{"formula": "intermetallic HoNi9In2", "sg": "P4/mbm, tetragonal", "xc": "DFT-PBE", "formation energy per atom [eV per atom]": -0.22}
{"formula": "marcasite-type RuSb2", "sg": "Pnnm", "case": "+1.2% biaxial strain in the (001) plane", "xc": "DFT-PBE", "longest Ru bond length in the first coordination shell [Å]": 2.694, "(001) out-of-plane strain [%]": -0.589}
{"formula": "CeNi2SiGe", "sg": "I4mm, tetragonal", "case": "+1.12% shear strain between [001] and [110]", "xc": "DFT-PBE", "strain energy [meV/atom]": 0.316, "shear component of the stress tensor [GPa]": 0.595}
{"formula": "ordered Ge0.8Si0.2", "sg": "C2/m, monoclinic", "case": "-1.6% biaxial strain in the (100) plane", "xc": "PET-OMat-S (machine-learned potential)", "mean atomic volume [A^3/atom]": 22.5}
{"formula": "tin platinum selenide Sn3PtSe8", "sg": "C2/m, monoclinic", "xc": "DFT-r2SCAN", "m_h* (harmonic average over directions) [m0]": 0.323}
{"formula": "CsBiRe2O8", "sg": "P-3m1", "case": "+1.5% biaxial strain in the (0001) plane", "xc": "DFT-r2SCAN", "lattice parameter a [Å]": 6.003, "c lattice constant [Å]": 8.530, "theoretical density [g/cc]": 5.253, "average nearest-neighbour interatomic distance [Å]": 1.943, "shortest O–neighbor distance in the first coordination shell [Å]": 1.742, "longest O bond length in the first coordination shell [Å]": 1.791}
{"formula": "ordered GaP0.6Sb0.4", "sg": "R3m, rhombohedral", "xc": "SCAN", "formation energy per atom [eV per atom]": -0.25}
{"formula": "Ga3PBi2", "sg": "Imm2, orthorhombic", "xc": "PET-MAD-S 1.6 (machine-learned potential)", "mean atomic volume [A^3/atom]": 27.6}
{"formula": "antifluorite Rb2S", "sg": "Fm-3m, cubic", "case": "-1% biaxial strain in the (001) plane", "xc": "DFT-PBEsol", "strain energy [meV/atom]": 0.973, "average in-plane stress (tensile positive) [GPa]": -0.403}
{"formula": "TiSiC2", "sg": "P3m1, trigonal", "case": "at 6 GPa", "xc": "DFT-PBE", "relative change in volume ΔV/V_0 [%]": -3.064}
{"formula": "4Hb-TaS2", "sg": "P63/mmc", "xc": "DFT-PBEsol", "mean density of states in a window of roughly ±0.4 eV centred on E_F [states/eV per atom]": 0.505}
{"formula": "titanium tungsten oxide TiWO5", "sg": "Pmn21, orthorhombic", "xc": "DFT-PBEsol", "mean atomic volume [A^3/atom]": 13.1}
{"formula": "HfSi5N8", "sg": "I-4, tetragonal", "xc": "PET-MAD-S 1.6 (machine-learned potential)", "mean atomic volume [A^3/atom]": 10.5}
{"formula": "lithium chromium fluoride Li2CrF6", "sg": "P42/mnm, tetragonal", "xc": "vdW-DF-C09", "net spin moment [μB/atom]": 0.22}
{"formula": "Ba3ZnP2S", "sg": "P4/mmm, tetragonal", "case": "at 0.5 GPa", "xc": "PET-MAD-S 1.6 (machine-learned potential)", "remark": "without LO-TO splitting", "highest optical phonon frequency at Γ [cm^-1]": 415}
{"formula": "Cd2Mg6S5Se3", "sg": "P3m1, trigonal", "case": "+1.5% biaxial strain in the (0001) plane", "xc": "DFT-PBEsol", "CBM effective mass [m0]": 0.20}
{"formula": "cobalt nickel oxide CoNiO2", "sg": "R-3m, rhombohedral", "xc": "revPBE", "net spin moment [μB/atom]": 0.25}
{"formula": "ordered Ge0.75Si0.25", "sg": "C2/m, monoclinic", "case": "+3% uniaxial strain along [001]", "xc": "DFT-r2SCAN", "mean atomic volume [A^3/atom]": 22.5}
{"formula": "ordered Ta0.5Nb0.5N", "sg": "P-6m2, hexagonal", "case": "+3% biaxial strain in the (11-20) plane", "xc": "r2SCAN+D3(BJ)-ATM", "lowest optical phonon frequency at Γ (imaginary shown as negative) [cm^-1]": 142.3}
{"formula": "sodium aluminum silicide NaAlSi", "sg": "P4/nmm, tetragonal", "case": "+1% biaxial strain in the (110) plane, other dimensions held", "xc": "DFT (LDA)", "mean density of states in a window of roughly ±0.2 eV centred on E_F [states/eV per atom]": 0.141, "strain energy [meV/atom]": 1.154, "average in-plane stress (tensile positive) [GPa]": 0.923}
{"formula": "calcium bismuth tantalum oxide Ca2BiTaO6", "sg": "Pmm2, orthorhombic", "xc": "SevenNet-0 (machine-learned potential)", "remark": "without LO-TO splitting", "highest optical phonon frequency at Γ [cm^-1]": 793}
{"formula": "Ge3Si11", "sg": "Imm2, orthorhombic", "case": "-1.5% uniaxial strain along [100]", "xc": "GFN1-xTB (tight binding)", "strain energy [meV/atom]": 1.891, "uniaxial tensile stress (negative in compression) [GPa]": -1.810}
{"formula": "LiBPbO4", "sg": "I-4, tetragonal", "xc": "mBJ", "computed smallest direct gap [eV]": 3.126}
{"formula": "Nb", "xc": "PBEsol+SOC", "mean density of states in a window of roughly ±0.2 eV centred on E_F [states/eV per atom]": 1.535, "Fermi-surface average of v_F [10⁵ m/s]": 5.528}